DFT results

compound  symmetry  system  measured  functional  remark  result
In2Al3P2As3  Imm2  neutral antisite arsenic on the phosphorus sublattice (next to 4 Al), 30-atom cell  -  r²SCAN  -  average outward breathing displacement of the defect's nearest neighbours 0.061 Å; greatest distance moved by any host atom 0.062 Å
In2Ga3AsSb4  Imm2  (100) slab, 4.4 Å film  -  r2SCAN+SOC  doubtful: it includes the strain energy of another functional's geometry  E_surf 0.41 J/m²
double perovskite Sr2CoNbO6  Fm-3m  neutral antisite strontium on the niobium sublattice, 40-atom cell  -  GGA-PBEsol  doubtful: the moment doesn't fit the electron count, so bands are partly filled on this k-mesh  cell spin magnetic moment 3.528 μB; maximum local spin moment 0.778 μB
Mg2VO4  Fd-3m  palladium dopant on a vanadium site, 1 in 4  -  LDA  doubtful: it includes the strain energy of another functional's geometry  ΔE_sub 6.46 eV
AuCu3  P63/mmc  neutral antisite copper on the gold sublattice, 24-atom cell  -  LDA  doubtful  D(E) averaged from about 0.4 eV below to about 0.4 eV above E_F 0.332 states/eV per atom
V15Mn  Cmmm  Ta substituting for V (site 1 of 7), 1 in 30  -  GGA-PBEsol  -  D(E) averaged from about 0.4 eV below to about 0.4 eV above E_F 1.450 states/eV per atom
Al2O3  C2/c  -  Al2O3 (corundum, R-3c): formation enthalpy = -1675.7 kJ/mol (single crystal, 298.15 K, combustion calorimetry)  optPBE-vdW  doubtful: it includes the strain energy of another functional's geometry  E_f -3.15 eV per atom
Y4ScCu5  P4/mmm  (110) slab, 9.6 Å film  -  HSE  doubtful: it includes the strain energy of another functional's geometry  E_surf 1.16 J/m²